Computed values

interstitial hydrogen near the Si(001)/SiO2 interface (model 3), 5.6 Å into the amorphous SiO2 from interface 1, bonded to 1 O at charge +1, bonded to 1 Si at charge -1 / HSE (remark: one site in one model; this method missed its lab check) / 1H isotropic hyperfine interaction at the main spin-bearing atom, charge state 0 1467.0 MHz
LaRuSi3 (I4mm), r2SCAN structure / r2SCAN + SOC + Boltzmann transport with a constant mean free path (remark: not checked against measurements) / Δρ_⊥/ρ_0 (orbital, averaged over three axes, Bλ = 100 T·nm) 0.53 % / Δρ_⊥/ρ_0 (orbital, averaged over three axes, Bλ = 1000 T·nm) 23 % / longitudinal orbital magnetoresistance Δρ/ρ at Bℓ = 100 T nm, averaged over three axes 0.15 % / longitudinal orbital magnetoresistance Δρ/ρ at Bℓ = 1000 T nm, averaged over three axes 5.0 %
dissociative attachment process e + GaFBr → Br⁻ + GaF in the gas phase / CCSD(T)//ωB97X-D3(BJ) (remark: not checked against measurements) / 0 K thermochemical threshold energy -2.00 eV
aqueous equilibrium [MoO3(C2H3O2)]⁻ + C2H4O2 ⇌ [MoO3(C2H3O2)(C2H4O2)]⁻, ligand, in any protonation state: acetate / ωB97M-V/SMD//B3LYP-D4 with no outer waters (remark: not checked against measurements, and ωB97M-V/SMD's mean absolute error on binding constants is 8.1 log units) / log K at 25 °C -1.1 / standard reaction Gibbs energy at 25 °C 6.4 kJ mol⁻¹
reaction MoH2Cp2* → MoH2(Cp)* + (Cp)* on Mo/N-terminated β-Mo2N(001) / harmonic transition-state theory on rev-vdW-DF2 (remark: this method missed its lab check on barriers; it probably has a faster way to split) / log₁₀ of the forward rate constant k_f (s⁻¹) at 200 °C 12.0 / log₁₀ of the forward rate constant k_f (s⁻¹) at 300 °C 12.2 / log₁₀ of the forward rate constant k_f (s⁻¹) at 400 °C 12.4 / log10(k_rev/s⁻¹) at 300 °C, per site at unit coverages 8.4 / log10 of the reaction probability per gas-surface collision at 300 °C 0.0
outward diffusion of O at the Ni/Si-terminated NiSi(111) surface, axes b < a < c, the most weakly bound atom of an adsorbed layer of 5.2 O atoms/nm² (4 per cell), with the others left on the surface, from its most stable site 2.15 to 4.3 Å deep to that up to 2.15 Å deep / RPBE + harmonic transition-state theory on rescaled rev-vdW-DF2 geometries and vibrations (remark: not checked against measurements; the layer reconstructs the surface, and other reconstructions may be lower; a lower route may have been missed) / decadic logarithm of the 200 °C rate coefficient in s⁻¹ 3.2 / decadic logarithm of the 300 °C rate coefficient in s⁻¹ 5.0 / decadic logarithm of the 400 °C rate coefficient in s⁻¹ 6.2
HCHO adsorbed on Al-terminated Al3Ta(110) / RPBE//rev-vdW-DF2 (remark: the same calculation in rev-vdW-DF2 missed its lab check on binding energies) / Gibbs free energy change on adsorption (harmonic) at 200 °C and 10 Pa 0.46 eV / Gibbs free energy change on adsorption (harmonic) at 300 °C and 10 Pa 0.72 eV / Gibbs free energy change on adsorption (harmonic) at 400 °C and 10 Pa 0.99 eV
substrate-free ZrO2 film 7 cation layers thick, cut parallel to the (011) plane of the antipolar Pbca crystal, indexed on a 10.1 × 5.3 × 5.1 Å cell, bare / r2SCAN+rVV10 (remark: this method missed its lab check) / relative change in interlayer spacing from the bulk value for cation layers 1 and 2 (layer 1 at the surface, mean of the two faces) -10.0 % / relative change in interlayer spacing from the bulk value for cation layers 2 and 3 (layer 1 at the surface, mean of the two faces) 2.8 % / relative change in interlayer spacing from the bulk value for cation layers 3 and 4 (layer 1 at the surface, mean of the two faces) -0.1 %
a-Si3N4 with 4.3 NH2/nm² and 4.3 NH/nm², reaction N-H* + MoO2Cl2 → N-MoO2Cl* + HCl at a full inhibitor layer of HCOOH (bound by HCOOH + NH2* → CHO2* + NH3; 4.3 per nm²), 1.16 nm² cell / rev-vdW-DF2//r2SCAN+rVV10 (remark: not checked against measurements; its edge-sharing tetrahedra may be unusually reactive; one patch of a glass that a learned potential made; the separated products may be too high; the slab has a lower form) / E(separated products) − E(separated reactants) 0.05 eV
fluorinated wurtzite ZnO(10-10) with 11.9 F/nm², reaction Zn* + 2 F* + 2 HI(g) → Zn vacancy + ZnI2(g) + 2 HF(g) at a top Zn atom (originally bonded to 4 F and 1 O), 1.34 nm² cell / RPBE//r2SCAN+rVV10 (remark: r2SCAN+rVV10 missed its lab check on which materials etch; the surface is metastable, as it has a lower form) / energy of the overall reaction per atom removed -0.33 eV
Si2N2O (Cmc21), P on Si's site next to interstitial H, charge 0, C1 symmetry, local vibrational mode: the highest of 4, mainly a stretch of P-H / r²SCAN / single-mode anharmonic fundamental ν_01 2251 1/cm / anharmonic first-overtone frequency 4424 1/cm / anharmonic v = 0 → 1 transition wavenumber on deuteration (H → D) 1631 1/cm / anharmonic isotopic frequency ratio ν_H/ν_D 1.380 / (ν_anh − ν_harm)/ν_harm -3.6 %
one Pd atom on free-standing monolayer 1H-TaS2 with one Ta vacancy, at the transition state for passing through / rev-vdW-DF2 / out-of-plane distance from the center plane of the sheet 1.34 Å / electrons lost by Pd according to Bader charge analysis 0.15 e / local magnetic moment on the Pd atom from Hirshfeld partitioning 0.00 μB / spin moment of the whole cell (N↑ − N↓) 0 μB / shortest Pd–S distance d_min 2.27 Å / shortest Pd–Ta distance d_min 3.08 Å